AlSc (Pm3̄m), Co diffusing by the vacancy mechanism, substitutional on the Al site, paired with V_Al / RPBE on r2SCAN geometries (remark: not checked against measurements) / solute–vacancy binding energy (positive = attractive): 0.04 eV